DFT results

With RPBE ΔSCF on r²SCAN+rVV10 geometries, we obtain for a surface Rh atom (bonded to H and 9 Rh, and to Al of the adsorbate; 0.1 Å above the adsorbate-free surface's top heavy atom; one of 3 alike) beside intact adsorbed AlH3(NMe3) on bare Rh(111) slab (surface concentration Γ = 1.01 nm⁻²) (remark: its lab check passed, but had no case like this; partly dissociated, with a bond stretched by over 18%) a binding energy of the Rh 3d5/2 photoemission line (zero at the Fermi level, calibrated using one measured line) of 307.25 eV and a Rh 3d5/2 relative binding energy (substrate line set to zero) of 0.03 eV.